Simulation summary

| compound | method | calculated E$_g$(TeO$_2$) [eV] | calculated E$_g$(GaSe) [eV] |
|---|---|---|---|
| vertical GaSe/TeO$_2$ heterostructure of monolayers | HSE06 with r2SCAN's spin-orbit shift | 3.665 | 2.983 |